Simulation summary

- nickel monoxide (NiO) [No. 225], (001) face, 6.1-Å-thick slab: PBEsol (remark: doubtful) avg. NN distance rNN 2.000 Å, film thickness measured between the outermost atomic centers 4.159 Å, min. internuclear distance 1.948 Å
- tetragonal Heusler FeRh2Sb, (100) face, 8.1-Å-thick slab: PBE avg. NN distance rNN 2.642 Å, film thickness measured between the outermost atomic centers 6.515 Å, min. internuclear distance 2.600 Å
- FeB-type zirconium monosilicide, (100) face, 14.0-Å-thick slab: PBE avg. NN distance rNN 2.589 Å, film thickness measured between the outermost atomic centers 12.43 Å, min. internuclear distance 2.445 Å
- Li3AgCl3Br [No. 107], (100) face, 10.3-Å-thick slab: PBE avg. NN distance rNN 2.465 Å, film thickness measured between the outermost atomic centers 8.069 Å, min. internuclear distance 2.333 Å
- WGeSi, (110) film, about 14 Å thick, with Pt for the outermost Ge: PBE avg. NN distance rNN 2.615 Å, vertical distance between the top and bottom atoms 12.01 Å, nearest-neighbour separation between a substitutional atom and the host film 2.675 Å
- FeSi-type RuSi [P213], (001) surface, 4.7 Å film: PBE avg. NN distance rNN 2.392 Å, film thickness measured between the outermost atomic centers 3.024 Å, min. internuclear distance 2.389 Å
- CdZn2S2Se [No. 44], (100) face, 6.0-Å-thick slab: PBE avg. NN distance rNN 2.380 Å, film thickness measured between the outermost atomic centers 4.572 Å, min. internuclear distance 2.313 Å
- BeSiCTe [No. 160], 2D sheet, number of layers: 4: PBE+D3(BJ) avg. NN distance rNN 2.020 Å, vertical distance between the top and bottom atoms 22.36 Å, mean interlayer distance 6.286 Å
- CuPt-ordered In0.5Ga0.5Sb, (11-20) face, 9.1-Å-thick slab: PBE avg. NN distance rNN 2.726 Å, film thickness measured between the outermost atomic centers 7.719 Å, min. internuclear distance 2.672 Å
- WP [I41md], (110) surface, 5.7 Å film: PBEsol avg. NN distance rNN 2.377 Å, film thickness measured between the outermost atomic centers 4.666 Å, min. internuclear distance 2.275 Å
- ScVSi2 [No. 26], (010) face, 15.1-Å-thick slab: PBEsol avg. NN distance rNN 2.468 Å, film thickness measured between the outermost atomic centers 14.14 Å, min. internuclear distance 2.347 Å
- ordered SnS0.5Se0.5 [No. 38], 2D sheet, 1-layer slab: r2SCAN+rVV10 avg. NN distance rNN 2.611 Å, vertical distance between the top and bottom atoms 2.874 Å, lattice constant a 4.178 Å
- ZrV2CN2 [No. 156], (11-20) face, 7.6-Å-thick slab: PBEsol avg. NN distance rNN 1.958 Å, film thickness measured between the outermost atomic centers 6.284 Å, min. internuclear distance 1.757 Å
- B31 nickel monosilicide, (001) face, 11.1-Å-thick slab: PBEsol avg. NN distance rNN 2.260 Å, film thickness measured between the outermost atomic centers 9.674 Å, min. internuclear distance 2.228 Å
- Ag2InGaSe4 [I-4], (100) surface, 15.0 Å film: r2SCAN avg. NN distance rNN 2.468 Å, film thickness measured between the outermost atomic centers 15.53 Å, min. internuclear distance 2.276 Å
- NiCu4, (001) slab, thickness ≈ 11 Å, indexed as {311} in the underlying cubic cell, Ag substituted for the outermost Cu: PBE avg. NN distance rNN 2.522 Å, vertical distance between the top and bottom atoms 10.22 Å, nearest-neighbour separation between a substitutional atom and the host film 2.634 Å
- β-manganese monoboride, (001) face, 6.2-Å-thick slab: PBE avg. NN distance rNN 1.927 Å, film thickness measured between the outermost atomic centers 4.976 Å, min. internuclear distance 1.705 Å
- KAgO2 [No. 14], (010) face, 3.7-Å-thick slab: PBEsol avg. NN distance rNN 2.119 Å, film thickness measured between the outermost atomic centers 2.704 Å, min. internuclear distance 1.981 Å
- CsNiCl3-type caesium cadmium bromide, (10-10) face, 19.8-Å-thick slab: r2SCAN avg. NN distance rNN 2.987 Å, film thickness measured between the outermost atomic centers 17.91 Å, min. internuclear distance 2.763 Å
- ordered NbAs0.5P0.5 [No. 44], (010) face, 5.2-Å-thick slab: PBE avg. NN distance rNN 2.519 Å, film thickness measured between the outermost atomic centers 3.422 Å, min. internuclear distance 2.461 Å
- In2CO [P3m1], (11-20) surface, 3.7 Å film: PBE avg. NN distance rNN 2.106 Å, film thickness measured between the outermost atomic centers 2.668 Å, min. internuclear distance 2.086 Å
- 1T-chromium ditelluride, 2D sheet, number of layers: 3: rev-vdW-DF2 avg. NN distance rNN 2.684 Å, vertical distance between the top and bottom atoms 15.45 Å, mean interlayer distance 6.129 Å
- YPtBi [F-43m], (110) surface, 9.5 Å film: r2SCAN avg. NN distance rNN 2.803 Å, film thickness measured between the outermost atomic centers 7.521 Å, min. internuclear distance 2.695 Å
- InBP2, (11-20) slab, thickness ≈ 7 Å, indices referred to the ordered cell, Sb substituted for the outermost P: PBE avg. NN distance rNN 2.158 Å, vertical distance between the top and bottom atoms 7.301 Å, nearest-neighbour separation between a substitutional atom and the host film 2.275 Å
- ZrSnSe4 [P2/m], sheet, 1 layer: PBE+D3(BJ) avg. NN distance rNN 2.699 Å, vertical distance between the top and bottom atoms 3.227 Å, lattice constant a 3.722 Å, unit cell dimension b 6.702 Å
- WMoO6 [Amm2], sheet, 1 layer: rev-vdW-DF2 avg. NN distance rNN 1.809 Å, vertical distance between the top and bottom atoms 6.401 Å, lattice constant a 3.746 Å, unit cell dimension b 3.772 Å
- Ge2Sc2Se2Te3 [No. 8], (010) face, 11.4-Å-thick slab: PBEsol avg. NN distance rNN 2.677 Å, film thickness measured between the outermost atomic centers 9.285 Å, min. internuclear distance 2.573 Å
- TiGe2O6 [C2], (001) surface, 17.3 Å film: PBEsol avg. NN distance rNN 1.763 Å, film thickness measured between the outermost atomic centers 15.03 Å, min. internuclear distance 1.740 Å
- rutile germanium oxide, (100) face, 4.4-Å-thick slab: PBEsol avg. NN distance rNN 1.822 Å, film thickness measured between the outermost atomic centers 4.109 Å, min. internuclear distance 1.820 Å
- MoPt2, (001) slab, thickness ≈ 12 Å, Ni substituted for the outermost Pt: PBEsol avg. NN distance rNN 2.604 Å, vertical distance between the top and bottom atoms 10.54 Å, nearest-neighbour separation between a substitutional atom and the host film 2.494 Å
- MnNi2 [I4/mmm], (110) surface, 7.5 Å film: PBE avg. NN distance rNN 2.436 Å, film thickness measured between the outermost atomic centers 5.994 Å, min. internuclear distance 2.407 Å
- indium oxide chloride (InOCl) [No. 59], 2D sheet, 1-layer slab: PBE+D3(BJ) avg. NN distance rNN 2.280 Å, vertical distance between the top and bottom atoms 5.665 Å, lattice constant a 3.549 Å, unit cell dimension b 4.101 Å